Simulation summary

When Mo at the symmetric (101̄1)[12̄10] tilt GB in Ru (hcp) (1.52 solute atoms/nm²) is calculated with r²SCAN (remark: this method missed its lab check), the segregation energy from its most stable site in bulk Ru (negative if bound) (most stable site) is -0.23 eV.